Calculated properties

Sc$_{5}$Ge$_{4}$ in Cmce, No. 64, (001) facet | r2SCAN meta-GGA | surface energy: 1.31 J/m2
Ni$_{2}$HfSb in P6$_{3}$/mmc, No. 194, (10$\bar{1}$2) facet, NSP calculation | r2SCAN meta-GGA | surface energy: 1.64 J/m2